Q: What does DFT-r2SCAN give for wurtzite MgTe (P63mc)?
A: The hole Fröhlich mass is 1.1 m_e and the Frohlich mass (electron) is 0.19 m_e.

Task: estimate the r2SCAN+U result for Ba<sub>4</sub>CoNbO<sub>8</sub> (Cmmm, no. 65) (at a temperature of 300 K).
Answer: lattice contribution to the thermal conductivity 4.2 W m-1 K-1, k<sub>L</sub> (no isotope scattering) 4.2 W m-1 K-1, lattice thermal conductivity of a polycrystal with 100 nm grains 2.8 W m-1 K-1, lattice thermal diffusivity (D<sub>lat</sub>) 1.9 mm²/s, C<sub>V</sub> 2.22 MJ/(m³ K) and heat-capacity-weighted anharmonic linewidth-to-frequency ratio in percent 2.8